Calculated properties

When Ba2ZnGaN (P21/m) is calculated with r²SCAN+rVV10, the stiffness coefficient c44 is 24.7 GPa, the stiffness coefficient c55 is 10.4 GPa, the stiffness coefficient c66 is 16.8 GPa, the stiffness coefficient c15 is 3.2 GPa, the stiffness coefficient c25 is -1.7 GPa and the stiffness coefficient c35 is 3.8 GPa.
When SbP2O7 (P21/c) is calculated with DFT (r2SCAN), the effective mass of electrons at an angle of 11° to the crystallographic c axis is 1.5 m₀, the electron effective mass m* along a direction tilted 11° from the reciprocal axis a* is 2.6 m₀ and the me* along b is 3.7 m₀.
When BaHfH6 (P2/c) is calculated with DFT (r2SCAN), the electron occupation of the 5p subshell per barium atom is 6.0, the DOS-weighted average of E − E_VBM over occupied Ba 5p states is -11.32 eV, the electron occupation of the 5d subshell per hafnium atom is 2.8, the DOS-weighted average of E − E_VBM over occupied Hf 5d states is -1.49 eV, the electron occupation of the 1s subshell per hydrogen atom is 1.3 and the DOS-weighted average of E − E_VBM over occupied H 1s states is -1.83 eV.
We ran DFT (r2SCAN) on Li2Cu2TeO6 (C2/m) and found that its B0 is 78 GPa.
When In2CrCl2F2 (P-1) is calculated with r²SCAN+U+rVV10 shifted to the HSE06 gap, the 589 nm refractive index for polarization 39° off the c-axis is 2.15, the refractive index at 589 nm for light polarized at 26° to b is 2.21 and the n(589 nm) at 9° from the a axis is 2.29.
When C21H17AsO (P21) is calculated with r²SCAN+rVV10, the electron occupation of the 2p subshell per carbon atom is 2.8, the DOS-weighted average of E − E_VBM over occupied C 2p states is -4.99 eV, the electron occupation of the 1s subshell per hydrogen atom is 0.7, the DOS-weighted average of E − E_VBM over occupied H 1s states is -6.10 eV, the electron occupation of the 4s subshell per arsenic atom is 1.5 and the DOS-weighted average of E − E_VBM over occupied As 4s states is -9.20 eV.
When K2HgBr2Cl2 (Pbam) is calculated with r²SCAN+rVV10, the E_above_hull is 2 meV/atom, the E_coh per atom is 2.71 eV per atom, the D_calc is 4.01 g/cm^3 and the energy of formation including the spin-orbit interaction is -1.536 eV per atom.
When K4CuNi3F12 (I4/mmm) is calculated with r²SCAN+U, the heat of formation is -2.60 eV per atom.
When Ca3NbO6 (P21/c) is calculated with hybrid DFT (HSE06), the calculated minimum direct band gap is 0.16 eV.
When CH3O3PSn (P21/c) is calculated with r²SCAN+rVV10, the electron effective mass is 0.96 m₀.
When LiScSi2O6 clinopyroxene (C2/c) is calculated with DFT (r2SCAN), the calculated direct-gap volume deformation potential aV is -2.67 eV and the bulk modulus is 109 GPa. When LiScSi2O6 (C2/c) is measured, the bulk modulus is 111 GPa (clinopyroxene HT-C2/c).
When Li4CrTi3S8 (Cm) is calculated with hybrid DFT (HSE06), the calculated energy gap is 1.29 eV.
When Sc3Se2S2 (C2/m) is calculated with DFT (r2SCAN), the shear modulus μ is 46.6 GPa, the tensile modulus is 113 GPa, the Poisson's ratio σ is 0.22, the D_calc is 3.98 g/cm^3, the bulk modulus is 66.4 GPa and the A^U is 0.32.
When SrPtSi2 (Cmcm) is calculated with DFT (r2SCAN), the interband ε2 at 3 eV is 10 and the interband ε2 at 5 eV is 6.3.
We ran DFT (r2SCAN) on Ca6CuZn5 (Cmmm) and found that its mean Bader effective charge QB of Ca is 1.29 e, its mean Bader effective charge QB of Cu is -1.37 e and its mean Bader effective charge QB of Zn is -1.27 e.
We ran DFT (r2SCAN) on ZnSnP4O12 (C2/c) and found that its electron occupation of the 3d subshell per zinc atom is 9.9, its DOS-weighted average of E − E_VBM over occupied Zn 3d states is -5.15 eV, its electron occupation of the 5s subshell per tin atom is 1.9, its DOS-weighted average of E − E_VBM over occupied Sn 5s states is -3.39 eV, its electron occupation of the 5p subshell per tin atom is 0.8 and its DOS-weighted average of E − E_VBM over occupied Sn 5p states is -4.99 eV.
When KTl (Cmce) is calculated with r²SCAN + SOC, the hole-band spin splitting is 0.00 meV, the coefficient α of the SOC-induced valence-band spin splitting is 0.00 eV Å, the conduction-electron spin splitting is 0.00 meV and the SOC-induced spin-splitting parameter α (conduction band) is 0.00 eV Å.
We ran DFT (r2SCAN) on ScNiPt2 (I4/mmm) and found that its DOS at EF with SOC is 0.74 per eV per atom and its binding energy per atom relative to free atoms (SOC included) is 5.53 eV per atom.
We ran r²SCAN+rVV10 on NaHgAs (Fddd) and found that its E_above_hull is 20 meV/atom, its E_coh per atom is 1.96 eV per atom, its D_calc is 5.98 g/cm^3 and its energy of formation including the spin-orbit interaction is -0.333 eV per atom.
When NaBiCu2F8 (I422) is calculated with r²SCAN+U, the shortest Cu–F bond length is 1.90 Å, the shortest Bi–F bond length is 2.35 Å and the shortest Na–F bond length is 2.40 Å.
We ran DFT (r2SCAN) on YMgZn (P-62m) and found that its Fermi-level density of states is 0.71 per eV per atom.
We ran r²SCAN+U on AlV3O6 (C2) and found that its rate of change of the band gap with pressure is -12.5 meV/GPa, its calculated band gap volume deformation potential is 1.95 eV, its d ln M/d ln V is 0.25 and its bulk modulus is 156 GPa.
When PdCrTeO6 (P42nm) is calculated with DFT (r2SCAN), the Fermi-level density of states is 0.15 per eV per atom.
We ran DFT (r2SCAN) on CeCoC2 (Cc) and found that its heat of formation is -0.33 eV per atom.